DFT results

Formula  Space group  System  Theory  Substitutional energy [eV]
La2Cu2O5  Pbam  Zr substituting for Cu, 1 in 8  r2SCAN+SOC  -6.2